Calculated properties

aqueous oxidation of the Si-Si bond of Si(OSiH3)(SiH3)(OH)-SiH3 (a cluster model of silicon with oxygen) by HO2⁻, multistep oxidation in 1 M etchant with 3 extra explicit solvent waters
functional: LC-ωPBE-D3(BJ)/SMD//B3LYP-D4
remark: this method missed its lab check; the change with temperature is unreliable
lg(k/s⁻¹) per bond from Eyring theory at 80 °C and c(etchant) = 1 mol/L: 4.9

wurtzite AlN with substitutional Zn (2.08% of cations) and substitutional O (2.08% of anions), fully relaxed Al47ZnN47O supercell, one special quasi-random structure
functional: r²SCAN
remark: the same calculation in HSE06 missed its lab check
theoretical electronic band gap (counting any defect levels): 4.6 eV